Simulation summary

r2SCAN+rVV10 run on cupric oxide (CuO) (P4₂/mmc), silver substituting for copper (AgCu), 1 out of 16 finished: density of states within about 0.4 eV of the Fermi level = 0.537 states/eV per atom
PBEsol run on Zn₂PdMg₅ (Fmmm), silver substituting for palladium (AgPd), 1 out of 4 finished: mean distance from the doped site to its 10 nearest neighbours = 2.957 Å, change in volume per atom = 1.169 %
r²SCAN run on Pd4AgO8 (C2/m), (110) surface, 5.2 Å film finished: mean distance to the nearest neighbour = 1.978 Å, distance between the film's outermost nuclei = 3.808 Å, shortest distance between two atoms = 1.924 Å
PBEsol run on NaCs₃Te₄ (Immm) finished: lowest optical phonon at the zone centre (negative if imaginary) = -32.30 cm⁻¹
r²SCAN run on Cd₂MgS₂Se (Cm) finished: lattice constant a = 7.222 Å, lattice constant b = 12.47 Å, lattice constant c = 4.178 Å, density = 4.244 g/cm³, mean distance to the nearest neighbour = 2.497 Å, mean distance from Se to its 4 nearest neighbours = 2.605 Å
r2SCAN+rVV10 run on PdNi2B (Cmcm), (001) surface, 13.3 Å film finished: surface energy = 2.57 J/m²
TASK run on (11-20) Pb₄MgS₂Se₃ surface (R3m), film thickness 6.2 Å (remark: doubtful: the cells may differ in a second way, such as a distortion that only some of them made, so their differences needn't come from the stated change) finished: ionization potential = 4.58 eV
r²SCAN run on MgPb3S4 (R-3m) finished: mean electron effective mass = 0.29 electron masses
N12 run on Ag₄Ba₂SbAs₃ (C222), lead substituting for arsenic (PbAs) (5-fold site), 1 out of 9 (remark: doubtful: it includes the strain energy of another functional's geometry) finished: substitution energy = 1.22 eV
PBEsol run on (100) GaIrZr₄ surface (I422), film thickness 13.2 Å finished: work function = 3.43 eV
r2SCAN+SOC run on AgPd₁₄Nb (P4/mmm), neutral vacant palladium site (VPd) (site 3 of 5), 32-atom host supercell, chemical potentials taken from the elemental phases finished: formation energy = 1.51 eV
r2SCAN+rVV10 run on VSc₂O₅ (I-4), indium substituting for vanadium (In_V) (4-fold site), 1 out of 5 (remark: doubtful: it includes the strain energy of another functional's geometry) finished: substitution energy = 3.26 eV
PBEsol run on bridgmanite (magnesium metasilicate), lead substituting for magnesium (PbMg), 1 out of 8 finished: substitution energy = 6.46 eV
HISS run on Zn₄Mg₆Ba (P-6m2), neutral vacant magnesium site (VMg) (11-fold site), periodic cell with 33 atoms finished: density of states within about 0.4 eV of the Fermi level = 0.366 states/eV per atom
r²SCAN run on MgCdZn4O6, (100) film, about 13 Å thick ({001} on the underlying tetragonal axes), with Cu for the outermost Zn (remark: doubtful) finished: work function = 5.37 eV
MS2 run on NbTaSr₂O₆ (P4/mmm), neutral niobium-on-tantalum antisite (NbTa), 40-atom host supercell, chemical potentials taken from the elemental phases (remark: doubtful: it includes the strain energy of another functional's geometry) finished: formation energy = 0.63 eV